First-principles data

With DFT (PBEsol), we obtain for TiSi₂ (Cmcm, orthorhombic) (C49 phase (a < c < b setting), shear on the (001) plane in the [100] direction, remaining stress components relaxed to zero) (remark: the same calculation in r2SCAN missed its lab check; in r2SCAN an instability sets in before the peak) an ideal shear strength (ISS) taken as the first peak in true stress of 18.9 GPa.

Calculations on CoSi₂ (Fm3̄m, cubic) (fluorite, sheared on the (111) plane in the [112̄] direction, all other stresses relaxed to zero) with RPBE (remark: the same calculation in r2SCAN missed its lab check; in r2SCAN an instability sets in before the peak) yield an ideal shear strength (ISS) taken as the first peak in true stress of 17.6 GPa.

With RPBE, we obtain for CoSn (P6/mmm) (CoSn-type structure, in shear on (0001) along [-12-10], other stresses relaxed) (remark: the same calculation in r2SCAN missed its lab check) an ideal shear strength (ISS) taken as the first peak in true stress of 10.2 GPa.

Calculations on CdTe (F4̄3m, cubic) (under (111)[1̄1̄2] shear, all other stress components relaxed) with RPBE (remark: the same calculation in r2SCAN missed its lab check; in r2SCAN an instability sets in before the peak) yield an ideal shear strength (ISS) taken as the first peak in true stress of 3.44 GPa.